DFT results

Sr2Mg6Sn3 in P31m, neutral Sn antisite on the Sr site, 33-atom cell, chemical potentials of the pure elements by GGA-PBEsol => defect formation energy 2.31 eV
Y3Pd3Ag2 in P63/mcm, (10-11) face, thickness t = 8.8 Å by r²SCAN => theoretical band gap 0.00 eV
YZrZn2, (110) film, thickness ≈ 7 Å, indices referred to the ordered cell, La substituted for the outermost Y by vdW-DF3-opt1 => density of states within about 0.2 eV of the Fermi level 1.101 states/eV per atom
Ca3PdGa3Ge2 in P31m by r2SCAN+SOC => density of states within about 0.4 eV of the Fermi level 0.330 states/eV per atom
DyCu2Si2 in I4/mmm, (100) face, thickness t = 3.9 Å by GGA-PBEsol => spin polarisation near the Fermi level -76.70 %, largest spin moment on one atom 4.601 μB
Na2ZrF6 in P-31m, neutral Zr interstitial, 27-atom cell by GAM => net spin moment of the cell 2 μB, largest spin moment on one atom 0.819 μB
Y3Rh2Sn, (101) film, about 10 Å thick (on the ordered crystal's own axes), with Co for the outermost Rh by GGA-PBEsol => density of states within about 0.2 eV of the Fermi level 0.686 states/eV per atom
La3PtTe2 in I4/mmm, (100) face, thickness t = 8.9 Å by TM => density of states within about 0.2 eV of the Fermi level 0.946 states/eV per atom
L10 PdHg, Au atom occupying a Pd lattice site, dopant: Au, 25% by r²SCAN => density of states within about 0.4 eV of the Fermi level 0.330 states/eV per atom
Fe2CoPt2Ni3 in P4mm, neutral vacant Fe site (next to 8 Ni and 4 Pt), 32-atom cell, chemical potentials of the pure elements by r²SCAN => defect formation energy 1.95 eV
CaMn4Ge6 in I-42m, (001) face, thickness t = 8.7 Å by GGA-PBEsol => density of states within about 0.2 eV of the Fermi level 0.519 states/eV per atom, spin polarisation near the Fermi level -47.86 %, largest spin moment on one atom 2.174 μB
Sc5SnBi4 in I4/m, Ag atom occupying a Bi lattice site, 1 out of 12 by r²SCAN => lattice constant a 9.457 Å, lattice constant c 5.979 Å, mean distance from the doped site to its 6 nearest neighbours 3.093 Å, change in volume per atom -0.432 %